reaction Al(Me-amd)(CH3)* → Al(Me-amd)* + CH3* on Al/Cu-terminated θ-CuAl2(101), Me-amd: N,N'-dimethylacetamidinate; harmonic transition-state theory on optB88-vdW//rev-vdW-DF2 (remark: the same calculation in rev-vdW-DF2 missed its lab check on barriers); log10 of the forward rate constant in s⁻¹ at 200 °C: 5.7; log10 of the forward rate constant in s⁻¹ at 300 °C: 7.1; log10 of the forward rate constant in s⁻¹ at 400 °C: 8.0; log10 of the reverse reaction rate per site in s⁻¹ at unit coverages and 300 °C: 10.1
vacancy on the Ga site near the interface of Al$_2$SiO$_5$ and GaN (0001), d = 6.1 Å into GaN from interface 1, the (0001) (Ga-polar) face of GaN against Al$_2$SiO$_5$, 4-fold N coordination, Fermi level at the GaN valence-band maximum, vs. α-Ga; HISS (remark: one site in one model; the defect moves or rebonds away from this site; a hybrid's energy for a metal is a doubtful reference; not checked against measurements); E$_f$ (q = +2): 6.02 eV